First-principles data

Crystal  Symmetry  Case  Theory  Result  measured
orthorhombic zinc metasilicate  #44  initial space group Cm  DFT (PBEsol)  density 5.335 g/cm³; mean distance to the nearest neighbour 1.836 Å; lattice constant a 2.759 Å; lattice constant b 10.86 Å; lattice constant c 5.881 Å; shortest distance from Zn to another atom 1.982 Å  ZnSiO3 (amorphous): density = 3.86 g/cm³ (glass)
ReMoO6  Amm2  -  rVV10  density 6.218 g/cm³; mean distance to the nearest neighbour 1.824 Å; lattice constant a 3.788 Å; lattice constant b 3.803 Å; lattice constant c 14.02 Å; mean distance from the Re site to its 5 nearest neighbours 1.883 Å  -
cubic Na₃AgO  #221  -1.6% (001) biaxial strain  DFT (PBEsol)  density 3.361 g/cm³; mean distance to the nearest neighbour 2.464 Å; shortest distance from O to its first shell of neighbours 2.265 Å; longest distance from O to its first shell of neighbours 2.322 Å; strain normal to the (001) plane 0.882 %  -
orthorhombic Te₂MoO₉  #65  -  DFT (PBE)  density 4.529 g/cm³; mean distance to the nearest neighbour 1.920 Å; lattice constant a 7.353 Å; lattice constant b 12.86 Å; lattice constant c 3.840 Å; mean distance from the Te site to its 6 nearest neighbours 1.941 Å  -
Cd2Ta2O7  Fd-3m  -  DFT (PBE)  density 8.017 g/cm³; mean distance to the nearest neighbour 2.063 Å; lattice constant a 10.50 Å; mean distance from the Ta site to its 6 nearest neighbours 1.985 Å  a = 10.376 Å (cubic, romeite type)
ZrNF  P4/nmm  -  DFT (PBEsol)  density 5.794 g/cm³; mean distance to the nearest neighbour 2.216 Å  -
monoclinic ordered Cd₀.₇₅Hg₀.₂₅S  #6  -  DFT (PBE)  density 5.249 g/cm³; mean distance to the nearest neighbour 2.572 Å; lattice constant a 6.860 Å; lattice constant b 4.214 Å; lattice constant c 7.289 Å; β of the conventional cell 90.00 °  -
PtS  P42/m  -  DFT (PBE)  density 10.81 g/cm³; mean distance to the nearest neighbour 2.336 Å; lattice constant a 6.481 Å; lattice constant c 6.647 Å; mean distance from the Pt site to its 4 nearest neighbours 2.351 Å  PtS (cooperite, tetragonal, P42/mmc): density = 10.04 g/cm³
TaSbS5  Pm  at 12 GPa  DFT-LDA  density 5.997 g/cm³; mean distance to the nearest neighbour 2.286 Å; mean distance from the S site to its first shell of neighbours 2.484 Å  -
rhombohedral Hf₂WSiO₈  #160  -  r2SCAN meta-GGA  density 3.790 g/cm³; mean distance to the nearest neighbour 1.777 Å; lattice constant a 5.899 Å; lattice constant c 30.39 Å; mean distance from the Hf site to its 4 nearest neighbours 1.938 Å  -
α-silicon nitride  #159  -  DFT (PBEsol)  density 3.162 g/cm³; mean distance to the nearest neighbour 1.731 Å; lattice constant a 7.771 Å; lattice constant c 5.634 Å; mean distance from the Si site to its 4 nearest neighbours 1.740 Å  density = 3.185 g/cm³ (α, x-ray diffraction), a = 7.748, c = 5.617 Å (α, polycrystal, X-ray diffraction)
cubic ordered Al₀.₇₅In₀.₂₅P  #215  ε_[001] = +1%, uniaxial  DFT (PBEsol)  density 3.063 g/cm³; mean distance to the nearest neighbour 2.399 Å; shortest distance from Al to its first shell of neighbours 2.382 Å; longest distance from Al to its first shell of neighbours 2.383 Å; mean transverse strain -0.343 %  -
MgMnF4  Cmmm  -  DFT (PBEsol)  density 3.592 g/cm³; mean distance to the nearest neighbour 2.014 Å; lattice constant a 6.736 Å; lattice constant b 6.745 Å; lattice constant c 3.159 Å; mean distance from the Mn site to its 6 nearest neighbours 2.105 Å  -
cubic Ta₃SiC₄  #215  -  DFT (PBEsol)  density 9.888 g/cm³; mean distance to the nearest neighbour 1.975 Å; lattice constant a 4.702 Å; mean distance from the Ta site to its 4 nearest neighbours 2.081 Å  -
tetragonal PbTi₂HfO₆  #123  -  DFT (PBE)  density 8.154 g/cm³; mean distance to the nearest neighbour 2.095 Å; lattice constant a 3.793 Å; lattice constant c 8.175 Å; mean distance from the Pb site to its 12 nearest neighbours 3.041 Å  -
monoclinic HfGe₃O₈  #12  -  DFT (PBEsol)  density 7.088 g/cm³; mean distance to the nearest neighbour 1.918 Å; lattice constant a 9.007 Å; lattice constant b 6.002 Å; lattice constant c 4.545 Å; β of the conventional cell 91.00 °  -